First-principles data

Calculations on MoO2Br2 adsorbed on Mo(110) precovered with 23.2 B per nm² (1.12 nm² cell) with RPBE//rev-vdW-DF2 (remark: the same calculation in rev-vdW-DF2 missed its lab check on clean surfaces; a ligand has nearly left the adsorbed molecule) yield an adsorption energy (negative if bound) of -0.44 eV.

Calculations on an F atom (bonded to 2 Cu of the surface; F-surface Cu 2.01 Å) of reacted SF6 (split into F3S (with no bond to the surface) and 3 × F (on Cu)) on bare Cu(100) (coverage 0.99 per nm²) with r²SCAN ΔSCF on r²SCAN+rVV10 geometries (remark: not checked against measurements; other products may be lower) yield a core-level F 1s binding-energy shift (relative to F bonded to S in gaseous SF6, after adding the adsorbate-free surface's work function) of -7.26 eV, an initial-state part of the F 1s shift (relative to F bonded to S in gaseous SF6, after adding the adsorbate-free surface's work function) of -3.08 eV and a final-state (screening) part of the F 1s shift (relative to F bonded to S in gaseous SF6, after adding the adsorbate-free surface's work function) of -4.18 eV.